DFT results

PBE0-D3(BJ)/SMD//B3LYP-D4 predicts that water-induced Si–N bond scission in aqueous Si(OH)₃-NHBH₂ (a molecular model of SiBN) (associative route in pure H₂O, 3 explicit waters in addition to the reactants) (remark: this method missed its lab check; the change with temperature is unreliable; ωB97M-V's Si-N barriers are far below those from measured etch rates) has a log₁₀(k_TST/s⁻¹) per bond (pure H₂O, 80 °C) of -4.0 and a log₁₀(k_TST/s⁻¹) per bond (pure H₂O, 160 °C) of -2.6. r2SCAN-D4/SMD//B3LYP-D4 predicts that water-induced Si–N bond scission in aqueous Si(CH₃)₃-NHSiH₃ (a molecular model of SiCN) (extra explicit H2O: 3, medium: pure water, mechanism: direct with no adduct) (remark: this method missed its lab check; the change with temperature is unreliable; ωB97M-V's Si-N barriers are far below those from measured etch rates) has a log₁₀(k_TST/s⁻¹) per bond (pure H₂O, 80 °C) of -5.7 and a log₁₀(k_TST/s⁻¹) per bond (pure H₂O, 160 °C) of -3.8. PBE0-D3(BJ)/SMD//B3LYP-D4 predicts that HF₂⁻-induced splitting of the B–O bond in the borosilicate glass model BF₂-OSi(OH)₃ under aqueous conditions (extra explicit waters: 3, etchant: 1 M, mechanism: associative) (remark: this method missed its lab check; the change with temperature is unreliable; rough, as its top isn't a saddle; a lower path may exist) has a log10 k (Eyring, per bond, k in s⁻¹, 80 °C, 1 M etchant) of -3.3. r2SCAN-D4/SMD//B3LYP-D4 gives the Si-O bond-breaking reaction between the SiON model cluster Si(NH₂)₂(OH)-OSiH₃ and water in aqueous solution (associative route in pure H₂O, 3 explicit waters in addition to the reactants) (remark: this method missed its lab check; the change with temperature is unreliable; probably overstates the barrier, as another protonated group would leave first) a log₁₀(k_TST/s⁻¹) per bond (pure H₂O, 80 °C) of 2.9 and a log₁₀(k_TST/s⁻¹) per bond (pure H₂O, 160 °C) of 4.4. ωB97M-V/C-PCM//B3LYP-D4 predicts that the aqueous cleavage of the Si-N bond of Si(OH)3-N(SiH3)2 (a cluster model of silicon nitride) by NH2OH (by its O) (extra explicit waters: 3, etchant: 1 M, mechanism: associative) (remark: this method missed its lab check; the change with temperature is unreliable; ωB97M-V's Si-N barriers are far below those from measured etch rates) has a log10 k (Eyring, per bond, k in s⁻¹, 80 °C, 1 M etchant) of -1.5. LC-ωPBE-D3(BJ)/SMD//B3LYP-D4 gives the scission of the Si-N bond of Si(NH₂)₂F-NHSiH₃ (a Si3N4 model cluster) by OH⁻ in aqueous solution (no further explicit waters, etchant at 1 mol/L, associative path) (remark: this method missed its lab check; the change with temperature is unreliable; with so few waters the separated reactants lie too high, so the etchant seems too reactive; ωB97M-V's Si-N barriers are far below those from measured etch rates) a log10 k (Eyring, per bond, k in s⁻¹, 80 °C, 1 M etchant) of 1.4. DLPNO-CCSD(T)/CBS//B3LYP-D4 plus ωB97M-V/SMD solvation gives the aqueous cleavage of the Al-O bond of Al(OH)2(H2O)-OSi(OH)3 (a cluster model of a silicate of Al) by water (hydrolysis in pure H₂O, 3 explicit waters in addition to the reactants) (remark: this method missed its lab check; the change with temperature is unreliable; the metal has fewer neighbors than in many solids, so may react far more easily than its film; the metal may hold too few waters; ωB97M-V's barriers on metals are below measured ones; forms with a further bridge, which can be much lower, were left out) a log₁₀(k_TST/s⁻¹) per bond (pure H₂O, 80 °C) of 6.0 and a log₁₀(k_TST/s⁻¹) per bond (pure H₂O, 160 °C) of 5.4. ωB97M-V/C-PCM//B3LYP-D4 gives the aqueous cleavage of the Ge-Ge bond of GeH2(GeH3)-GeH3 (a cluster model of germanium) by water (helped by NH3) (3 further explicit waters, etchant at 1 mol/L, direct path with no adduct) (remark: this method missed its lab check; the change with temperature is unreliable; ωB97M-V's barriers for Ge and SiGe are far above those from measured etch rates) a log10 k (Eyring, per bond, k in s⁻¹, 80 °C, 1 M etchant) of -10.6. PBE0-D3(BJ)/SMD//B3LYP-D4 gives water-induced Ga–As bond scission in aqueous Ga(OH)₂(H₂O)-AsH₂ (a molecular model of GaAs) (hydrolysis in pure H₂O, 4 explicit waters in addition to the reactants) (remark: this method missed its lab check; the change with temperature is unreliable; the metal has fewer neighbors than in many solids, so may react far more easily than its film; the metal may hold too few waters; ωB97M-V's barriers on metals are below measured ones) a log₁₀(k_TST/s⁻¹) per bond (pure H₂O, 80 °C) of 2.1 and a log₁₀(k_TST/s⁻¹) per bond (pure H₂O, 160 °C) of 2.6. LC-ωPBE-D3(BJ)/SMD//B3LYP-D4 predicts that aqueous-phase Si–N bond cleavage by H2O, assisted by H₃PO₄, at the Si(OH)₂-NH linkage of the ring Si(OH)₂NH(SiH₂NH)₂ (cluster model of silicon nitride) (extra explicit waters: 3, etchant: 1 M, mechanism: associative) (remark: this method missed its lab check; the change with temperature is unreliable; ωB97M-V's Si-N barriers are far below those from measured etch rates) has a log10 k (Eyring, per bond, k in s⁻¹, 80 °C, 1 M etchant) of 5.6 and a log10 k (Eyring, per bond, k in s⁻¹, 160 °C, 1 M etchant) of 5.1. LC-ωPBE-D3(BJ)/SMD//B3LYP-D4 gives the aqueous oxidation of the Ge-Sn bond of GeH2(OH)-SnH3 (a cluster model of GeSn) by HO2⁻ (3 further explicit waters, etchant at 1 mol/L, one-step oxidation) (remark: this method missed its lab check; the change with temperature is unreliable) a log10 k (Eyring, per bond, k in s⁻¹, 80 °C, 1 M etchant) of -2.2. ωB97M-V/C-PCM//B3LYP-D4 gives the aqueous cleavage of the Zr-O bond of Zr(OH)2F-OZr(OH)3 (a cluster model of ZrO2) by H2O2 (keeping its O-O bond) (3 further explicit waters, etchant at 1 mol/L, a path on which the metal first binds the new group) (remark: this method missed its lab check; the change with temperature is unreliable; a lower path may exist; the metal has fewer neighbors than in many solids, so may react far more easily than its film; the metal may hold too few waters; ωB97M-V's barriers on metals are below measured ones; forms with a further bridge, which can be much lower, were left out) a log10 k (Eyring, per bond, k in s⁻¹, 80 °C, 1 M etchant) of -5.1. DLPNO-CCSD(T)/CBS//B3LYP-D4 plus ωB97M-V/SMD solvation predicts that the aqueous PO(OH)₂-OPO(OH)₂ + H2O reaction (P–O cleavage, cluster model of phosphosilicate glass) (extra explicit H2O: 3, medium: pure water, mechanism: direct with no adduct) (remark: this method missed its lab check; the change with temperature is unreliable) has a log₁₀(k_TST/s⁻¹) per bond (pure H₂O, 80 °C) of -3.1 and a log₁₀(k_TST/s⁻¹) per bond (pure H₂O, 160 °C) of -0.2. LC-ωPBE-D3(BJ)/SMD//B3LYP-D4 predicts that F⁻-induced Ge–Si bond scission in the SiGe model cluster Ge(OH)₃-SiH₃ in water (extra explicit waters: 3, etchant: 1 M, mechanism: associative) (remark: this method missed its lab check; the change with temperature is unreliable; ωB97M-V's barriers for Ge and SiGe are far above those from measured etch rates) has a log10 k (Eyring, per bond, k in s⁻¹, 80 °C, 1 M etchant) of -12.5. ωB97M-V/C-PCM//B3LYP-D4 predicts that H₃O⁺-mediated Si–O bond hydrolysis in Si(OSiH₃)₃–OSiH₃ (SiO₂ cluster model) in aqueous solution (extra explicit waters: 3, etchant: 1 M, mechanism: associative) (remark: this method missed its lab check; the change with temperature is unreliable; the vibrations don't confirm a saddle; probably too high, as the hydronium must stay beside the bond) has a log10 k (Eyring, per bond, k in s⁻¹, 80 °C, 1 M etchant) of -5.2 and a log10 k (Eyring, per bond, k in s⁻¹, 160 °C, 1 M etchant) of -3.9. ωB97M-V/C-PCM//B3LYP-D4 predicts that the aqueous cleavage of the Zr-O bond of Zr(OH)3-OZr(OH)3 (a cluster model of ZrO2) by H2SO4 (3 further explicit waters, etchant at 1 mol/L, its parts already together, a path on which the metal first binds the new group) (remark: this method missed its lab check; the change with temperature is unreliable; the metal has fewer neighbors than in many solids, so may react far more easily than its film; the metal may hold too few waters; ωB97M-V's barriers on metals are below measured ones; forms with a further bridge, which can be much lower, were left out) has a log10 of the Eyring rate constant per bond (s⁻¹) at 80 °C and 1 M preassociated etchant of 1.3 and a log10 of the Eyring rate constant per bond (s⁻¹) at 160 °C and 1 M preassociated etchant of 3.3. LC-ωPBE-D3(BJ)/SMD//B3LYP-D4 gives the aqueous oxidation of the Si-As bond of Si(OH)3-AsH2 (a cluster model of arsenic-doped silicon) by peracetic acid (3 further explicit waters, etchant at 1 mol/L, multistep oxidation) (remark: this method missed its lab check; the change with temperature is unreliable; B3LYP-D4 and ωB97M-V disagree, so the saddle may be misplaced) a log10 k (Eyring, per bond, k in s⁻¹, 80 °C, 1 M etchant) of -4.1. r2SCAN-D4/SMD//B3LYP-D4 predicts that water-induced Al–O bond scission in aqueous AlF₂(H₂O)-OAl(OH)₂(H₂O) (a molecular model of Al₂O₃) (hydrolysis in pure H₂O, 3 explicit waters in addition to the reactants) (remark: this method missed its lab check; the change with temperature is unreliable; the metal has fewer neighbors than in many solids, so may react far more easily than its film; the metal may hold too few waters; ωB97M-V's barriers on metals are below measured ones; forms with a further bridge, which can be much lower, were left out) has a log₁₀(k_TST/s⁻¹) per bond (pure H₂O, 80 °C) of 5.9 and a log₁₀(k_TST/s⁻¹) per bond (pure H₂O, 160 °C) of 7.0. ωB97M-V/C-PCM//B3LYP-D4 predicts that the reaction of H₃PO₄ with GaCl₂(H₂O)–AsH₂ (model compound for GaAs) that cleaves the Ga–As linkage in aqueous solution (1 M etchant, 3 more waters treated explicitly, bond from the metal to the incoming group forms first) (remark: this method missed its lab check; the change with temperature is unreliable; the metal has fewer neighbors than in many solids, so may react far more easily than its film; the metal may hold too few waters; ωB97M-V's barriers on metals are below measured ones) has a log10 k (Eyring, per bond, k in s⁻¹, 80 °C, 1 M etchant) of 1.4 and a log10 k (Eyring, per bond, k in s⁻¹, 160 °C, 1 M etchant) of 2.7. ωB97M-V/C-PCM//B3LYP-D4 gives the aqueous oxidation of the Si-Si bond of SiH(OSiH3)2-SiH3 (a cluster model of silicon's native oxide) by peracetic acid (3 further explicit waters, etchant at 1 mol/L, multistep oxidation) (remark: this method missed its lab check; the change with temperature is unreliable) a log10 k (Eyring, per bond, k in s⁻¹, 80 °C, 1 M etchant) of -2.4. LC-ωPBE-D3(BJ)/SMD//B3LYP-D4 gives Si–Si bond oxidation by H₂O₂ in the presence of HCl in water (Si(SiH₃)₂(OH)-SiH₃ cluster model of Si) (multi-step oxidation pathway, 3 extra explicit waters, 1 mol L⁻¹ pre-associated etchant) (remark: this method missed its lab check; the change with temperature is unreliable) a log10 of the Eyring rate constant per bond (s⁻¹) at 80 °C and 1 M preassociated etchant of -8.8. LC-ωPBE-D3(BJ)/SMD//B3LYP-D4 predicts that aqueous Si–Ge hydrolysis (cluster: Si(GeH₃)(OH)₂-GeH₃, model for: SiGe, reagent: H2O, assisting species: H₃PO₄) (extra explicit waters: 3, etchant: 1 M, mechanism: associative) (remark: this method missed its lab check; the change with temperature is unreliable; ωB97M-V's barriers for Ge and SiGe are far above those from measured etch rates) has a log10 k (Eyring, per bond, k in s⁻¹, 80 °C, 1 M etchant) of -3.4 and a log10 k (Eyring, per bond, k in s⁻¹, 160 °C, 1 M etchant) of -2.5. DLPNO-CCSD(T)/CBS//B3LYP-D4 plus ωB97M-V/SMD solvation predicts that the acid hydrolysis of the Si–Si bond in the silicon cluster model Si(SiH₃)F₂-SiH₃ by H₃O⁺ in aqueous solution (direct mechanism with no adduct intermediate, 3 additional explicit waters, etchant concentration 1 mol/L) (remark: this method missed its lab check; the change with temperature is unreliable; probably too high, as the hydronium must stay beside the bond) has a log10 k (Eyring, per bond, k in s⁻¹, 80 °C, 1 M etchant) of -13.1 and a log10 k (Eyring, per bond, k in s⁻¹, 160 °C, 1 M etchant) of -10.1. r2SCAN-D4/SMD//B3LYP-D4 predicts that the aqueous cleavage of the Si-N bond of Si(OH)3-NH2 (a cluster model of silicon nitride) by NH2OH (by its O) (extra explicit waters: 3, etchant: 1 M, mechanism: associative) (remark: this method missed its lab check; the change with temperature is unreliable; ωB97M-V's Si-N barriers are far below those from measured etch rates) has a log10 k (Eyring, per bond, k in s⁻¹, 80 °C, 1 M etchant) of 5.8.